DFT results

At the PET-MAD-S 1.6 (machine-learned potential) level, BiAlPt2ZrHf (space group I-4) shows a VRH shear modulus G of 47.72 GPa, an isotropic Young's modulus in the Voigt–Reuss–Hill (VRH) scheme of 127.4 GPa, a Γ-point frequency of the computational cell's topmost phonon branch of 311.0 cm-1, an excess enthalpy over a mechanical mixture of I-42d Zr2Pt2AlBi and I-42d Hf2Pt2AlBi of 2.317 meV/atom, a VRH Poisson's ratio of 0.335 and a speed of sound (longitudinal, polycrystalline) of 4.065 km/s.
At the PBEsol level, UPO4Cl (space group Cmcm) shows a VRH shear modulus G of 35.00 GPa, an isotropic Young's modulus in the Voigt–Reuss–Hill (VRH) scheme of 95.38 GPa, a largest local magnetic moment (spin contribution) of 1.641 μ_B, a VRH Poisson's ratio of 0.363, a speed of sound (longitudinal, polycrystalline) of 5.310 km/s and a polycrystalline shear wave velocity of 2.465 km/s.
According to EAM (force field), Al4CoTi (space group Amm2) has a VRH shear modulus G of 38.98 GPa, an isotropic Young's modulus in the Voigt–Reuss–Hill (VRH) scheme of 101.3 GPa, a VRH Poisson's ratio of 0.300, a speed of sound (longitudinal, polycrystalline) of 6.017 km/s, a polycrystalline shear wave velocity of 3.216 km/s and a Debye temperature from elastic constants of 426.5 K.
At the SevenNet-l3i5 (machine-learned potential) level, CuCrTi3Te8 (space group R3m) shows a VRH shear modulus G of 13.45 GPa, an isotropic Young's modulus in the Voigt–Reuss–Hill (VRH) scheme of 35.93 GPa, a Γ-point frequency of the computational cell's topmost phonon branch of 245.1 cm-1, an excess enthalpy over a mechanical mixture of F-43m Ti4CuTe8 and F-43m Cr4CuTe8 of 1.863 meV/atom, a VRH Poisson's ratio of 0.336 and a speed of sound (longitudinal, polycrystalline) of 2.989 km/s.